| Crystal | Symmetry | System | Method | Remark | Result |
|---|---|---|---|---|---|
| Br atom transfer from adsorbed TaBr4 to the Al-terminated Al3Ta(110) surface, leaving TaBr3* | - | - | RPBE//rev-vdW-DF2 | this method puts whole depositions too far uphill | reaction energy at infinite separation of the adsorbed species -0.23 eV |
| B4 ZnO | - | point defect V(Zn), charge -1, spin 1/2, about Cs symmetry, nucleus: Zn with 4 O at 1.92 to 2.01 Å, 2.01 Å from the atom with the most spin | PBEsol on HSE06 geometries | - | quadrupole coupling constant of ⁶⁷Zn 8.71 MHz; spin-up minus spin-down electron count in the atom's Voronoi cell 0.016 electrons |
| β-Si3N4 | No. 176 | (C(N)–C(Si)) defect complex, charge -1, on the N site with 3 Si at 1.73 to 1.74 Å, atom: C with 1 C at 1.37 Å and 2 N at 1.46 Å, part of the defect | HSE06 ΔSCF on r2SCAN geometries | such values missed their lab check | C 1s core-level binding energy shift relative to substitutional C on the Si site in charge state 0 -2.77 eV |
| SiH3Cl adsorbed on Ni/Si-terminated NiSi(111) | - | - | r2SCAN+rVV10//rev-vdW-DF2 | the same calculation in rev-vdW-DF2 missed its lab check | adsorbate binding energy (negative = attractive) -0.37 eV; E_form (ref. SiH4(g), HCl(g), H2(g)) -1.16 eV |
| a-InGaZnO (In:Ga:Zn = 1:4:1) | - | In atom (bonded to 6 O; to 5 O without the defect; 2.86 Å from the defect) at interstitial H (charge -1; as a hydroxyl; nearest metals Ga at 2.6 Å, In at 2.7 Å, In at 2.8 Å, In at 2.9 Å and Zn at 2.9 Å) | r²SCAN | such values missed their lab check, which had only other elements; a learned potential made the glass; metals trap two of the electrons, and in HSE06 such forms are almost never as stable as charge +1; includes a lasting rearrangement of the glass | ¹¹⁵In C_Q -203 MHz; electric-field-gradient (EFG) asymmetry η 0.59 |
| a-InGaZnO (In:Ga:Zn = 2:1:1) | - | In atom (bonded to 6 O; to 5 O without the defect; 3.03 Å from the defect) at interstitial H (charge -1; as a hydroxyl; nearest metals Ga at 2.4 Å, In at 2.7 Å, In at 2.7 Å, In at 2.8 Å and In at 2.8 Å) | HSE06 on r2SCAN geometries | such values missed their lab check, which had only other elements; a learned potential made the glass; metals trap two of the electrons, and in HSE06 such forms are almost never as stable as charge +1 | ¹¹⁵In C_Q -336 MHz |
| surface step CoH(PF3)4* + H* → Co(PF3)4* + H2* on the Al/Co-terminated (110) face of CoAl | - | - | harmonic transition-state theory on RPBE//rev-vdW-DF2 | only an estimate, as no saddle converged | 200 °C forward rate constant per site at unit coverages, log10(k/s⁻¹) 1.3; 300 °C forward rate constant per site at unit coverages, log10(k/s⁻¹) 3.3; 400 °C forward rate constant per site at unit coverages, log10(k/s⁻¹) 4.7; log10 of the reverse rate constant in s⁻¹ at 300 °C, per site at unit coverages 10.8 |
| zircon-type HfSiO4 | - | point defect H(i), charge 0, spin 1/2, about C2 symmetry, nucleus: Hf with 8 O at 2.11 to 2.29 Å, 2.87 Å from the atom with the most spin, mean of 2 alike | DD-PBE0 on HSE06 geometries | this charge is never the stable one | spin-up minus spin-down electron count in the atom's Voronoi cell -0.002 electrons |